Computed values

r2SCAN+U gives monoclinic Co6O25Sr12Zn2 (C2/m) a magnetic moment per atom of 0.00 μB per atom. r2SCAN+rVV10 predicts that tetragonal Cd2GeP4Si (I-4) has a magnetic moment per atom of 0.00 μB per atom. r2SCAN+rVV10 gives rhombohedral Mg4Se3Te (R-3m) a magnetic moment per atom of 0.00 μB per atom. r2SCAN+U+rVV10 predicts that orthorhombic Cu2NiO6Te (I212121) has a magnetic moment per atom of 0.10 μB per atom. r2SCAN predicts that monoclinic AlCl6Cr (C2) (remark: the magnetic order is undecided) has a magnetic moment per atom of 0.38 μB per atom. r2SCAN predicts that orthorhombic BaPd5Si2 (Immm) has a magnetic moment per atom of 0.00 μB per atom. PBEsol predicts that LaCr2Si2C (P4/mmm) (remark: the magnetic order is undecided) has a magnetic moment per atom of 0.08 μB per atom. r2SCAN predicts that triclinic Bi14CrO24 (P1) has a magnetic moment per atom of 0.00 μB per atom. r2SCAN predicts that trigonal Ge2Na2O7Pb2 (P-3) has a magnetic moment per atom of 0.00 μB per atom. r2SCAN+rVV10 predicts that rhombohedral O2RbTb (R-3m) (remark: 4f moments left out) has a magnetic moment per atom of 0.00 μB per atom. r2SCAN predicts that monoclinic Ca2Nb2O7 (calcium pyroniobate) (P21) has a magnetic moment per atom of 0.00 μB per atom. r2SCAN gives monoclinic Sr2Ta2O7 (strontium pyrotantalate) (P21/c) a magnetic moment per atom of 0.00 μB per atom. r2SCAN gives pyrochlore O7V2Y2 a magnetic moment per atom of 0.18 μB per atom. r2SCAN predicts that hexagonal Nd5P12Ru19 (P-62m) (remark: 4f moments left out) has a magnetic moment per atom of 0.00 μB per atom. r2SCAN predicts that rhombohedral InSSc2 (R-3m) has a magnetic moment per atom of 0.00 μB per atom. HSE06 predicts that pseudobrookite-type cobalt dititanate has a magnetic moment per atom of 0.00 μB per atom. r2SCAN+U gives monoclinic Mn2O8Sn3 (C2/m) a magnetic moment per atom of 0.00 μB per atom. r2SCAN predicts that chalcopyrite zinc tin phosphide (I-42d) has a magnetic moment per atom of 0.00 μB per atom. r2SCAN+rVV10 predicts that monoclinic BiCa2F (P21/c) has a magnetic moment per atom of 0.00 μB per atom. r2SCAN gives cubic N3OTi3 (I-43m) a magnetic moment per atom of 0.00 μB per atom. r2SCAN predicts that ZnTi6N4 (Cmcm) has a magnetic moment per atom of 0.00 μB per atom. r2SCAN+U predicts that Li4Mn3O8 (C2/m) (remark: the magnetic order is undecided) has a magnetic moment per atom of 0.60 μB per atom. r2SCAN gives Mo4Co2C (Fd-3m) a magnetic moment per atom of 0.27 μB per atom. r2SCAN gives Rh6Pb2B (Fm-3m) a magnetic moment per atom of 0.00 μB per atom. r2SCAN predicts that TiNb3Al2C2 (P3m1) has a magnetic moment per atom of 0.00 μB per atom. r2SCAN predicts that monoclinic In2K2O6Pb (C2/m) has a magnetic moment per atom of 0.00 μB per atom. r2SCAN gives monoclinic FeS6Ta2 (Cm) a magnetic moment per atom of 0.00 μB per atom. r2SCAN predicts that orthorhombic Fe6Ga6Zr (Immm) has a magnetic moment per atom of 1.07 μB per atom. r2SCAN predicts that Ti3GeN (Cmcm) has a magnetic moment per atom of 0.00 μB per atom. optB86b-vdW predicts that rhombohedral Sn3Te4 (R-3m) has a magnetic moment per atom of 0.00 μB per atom. r2SCAN predicts that Cs2HfS3 (Cmcm) has a magnetic moment per atom of 0.00 μB per atom. r2SCAN gives tetragonal In2N4SnZn (I-42m) a magnetic moment per atom of 0.00 μB per atom.